Simulation summary

Crystal	Symmetry	Case	Method	Remark	Result
vacant O site with H introduced at the defect near the boundary between SiO2 and (001)-oriented Si	-	0.5 Å into the amorphous SiO2 from interface 1	HISS	one site in one model; not checked against measurements	passivation reaction energy ΔEr (products minus reactants, H2 molecules as the atom reservoir, EF at mid-gap of Si) 0.67 eV
CH4 adsorbed on hydroxylated monoclinic ZrO2(001), with 7.5 bridging OH per nm²	-	coverage 0.93 per nm², intact	r2SCAN+rVV10	not checked against measurements	binding energy to the surface (negative if bound) -0.23 eV
amorphous 1:2:1 indium-gallium-zinc oxide	-	O atom (bonded to 2 In, 1 Ga and 1 Zn at 2.00 to 2.19 Å), defect-free, quenched sample 8	r2SCAN with semicore states	such values missed their lab check; a learned potential made the glass	¹⁷O NMR quadrupolar coupling parameter C_Q 1.77 MHz
MoOCl4(ads) → MoOCl3(ads) + Cl(ads) on Mo3Si(110) (Si termination, Si precoverage 8.9 nm⁻²)	-	1.35 nm² cell	r2SCAN+rVV10//rev-vdW-DF2	the same calculation in rev-vdW-DF2 missed its lab check on clean surfaces' barriers; no saddle, as the path falls straight to the products; the top lies below the separated reactants or products	E_max of the proposed path vs. gas-phase reactant -2.86 eV
amorphous In-Ga-Zn oxide (In:Ga:Zn = 1:1:4)	-	Zn atom (bonded to 4 O; 3.91 Å from the defect) at an O vacancy holding one H (charge -1; as H on metal; the missing O was bonded to 1 In and 2 Zn; nearest metals Zn at 1.6 Å, Zn at 1.8 Å, In at 1.8 Å, Zn at 2.8 Å and In at 2.9 Å)	r²SCAN	not checked against measurements; a learned potential made the glass; metals trap two of the electrons, and in HSE06 such forms are almost never as stable as charge +1; without the cell's charged background, about 0.2 eV higher per unit of positive charge; with the core hole its sign may differ	Zn 1s XPS binding energy shift (initial-state approximation) referenced to the mean of all Zn sites in the defect-free film 0.23 eV; initial-state Zn 1s core-level binding energy shift relative to the same atom in the defect-free structure -0.04 eV
diamond cubic silicon	Fd-3m	N at an interstitial site adjacent to S at a substitutional site (N_{i}–S_{Si}), charge 0, spin 1/2, about Cs symmetry, nucleus: Si with 1 N at 1.77 Å and 3 Si at 2.24 to 2.34 Å, 4.38 Å from the atom with the most spin	HSE06	the cell is far too small for this state; the isotropic part lacks core polarization	²⁹Si a_iso -46.8 MHz; anisotropic ²⁹Si hyperfine constant b (A∥ = a + 2b) -1.02 MHz
GaPtZr	P-62m	-	PBEsol	not checked against measurements; the lattice has imaginary phonons at 295 K in one or more functionals	spin-summed Fermi surface area 11.1 Å⁻²; vF (Fermi-surface average) 5.47 ×10⁵ m/s; N(EF) 0.223 states/(eV atom)
the gas-phase ion-pair formation e⁻ + Ru(vtms)(CO)4 → Ru(CO)4⁻ + SiMe3(vinyl)⁺ + e⁻	-	vtms: vinyltrimethylsilane	B2GP-PLYP-D3(BJ)//ωB97X-D3(BJ)	not checked against measurements	thermodynamic energy threshold E_thr at 0 K 8.57 eV